{"formula": "gas-phase dissociative electron attachment e⁻ + AlMe2(OiPr) → AlMe(OiPr) + CH3⁻", "xc": "CCSD(T)//ωB97X-D3(BJ)", "remark": "not checked against measurements", "thermochemical threshold energy at 0 K [eV]": 3.49}
{"formula": "orthorhombic Rh₂Si", "sg": "Pnma", "case": "0.2 at.% excess Rh", "xc": "r²SCAN + transition-state theory with r²SCAN vibrations", "remark": "this method missed its lab check on diffusion in compounds; a lower path may exist", "Arrhenius activation energy at 300 °C of the net-transport (not tracer) diffusivity of Si (along a) [eV]": 3.06, "log10 of the net-transport (not tracer) diffusivity of Si in cm²/s at 100 °C (along a)": -43.8, "log10 of the net-transport (not tracer) diffusivity of Si in cm²/s at 300 °C (along a)": -29.5, "log10 of the net-transport (not tracer) diffusivity of Si in cm²/s at 400 °C (along a)": -25.5, "prefactor of the net-transport (not tracer) diffusivity of Si (along a) [cm²/s]": 0.003, "activation volume of the net-transport (not tracer) diffusivity of Si (along a) [atomic volumes]": 0.92}
{"formula": "isolated neutral K–Ga atom pair", "case": "lowest electronic state found, classical scattering by the repulsive part of the potential, Ga striking K at rest, by laboratory energy", "xc": "scalar-relativistic r²SCAN", "remark": "not checked against measurements", "nuclear stopping cross section (at 278 eV) [eV Å²]": 468, "nuclear stopping cross section (at 835 eV) [eV Å²]": 798, "nuclear stopping cross section (at 2783 eV) [eV Å²]": 1340, "nuclear stopping cross section (at 8350 eV) [eV Å²]": 1990}
{"formula": "amorphous In-Ga-Zn oxide (In:Ga:Zn = 2:1:1)", "case": "O atom (neighbours Zn at 1.94 Å (which has 3 O), Zn at 1.96 Å (4 O), In at 2.16 Å (3 O), In at 2.17 Å (5 O); 2.89 Å from the defect) at an O vacancy holding one H (charge -1; as H on metal; the missing O was bonded to 3 In and 1 Zn; nearest metals Zn at 1.8 Å, In at 2.2 Å, In at 2.7 Å, In at 2.8 Å and In at 3.4 Å)", "xc": "LAK ΔSCF on r²SCAN geometries", "remark": "not checked against measurements; a learned potential made the glass; it may ionize in a larger cell; metals trap two of the electrons, and in HSE06 such forms are almost never as stable as charge +1; without the cell's charged background, about 0.2 eV higher per unit of positive charge", "core-level O 1s binding-energy shift (relative to its element's mean in the defect-free film) [eV]": 0.20}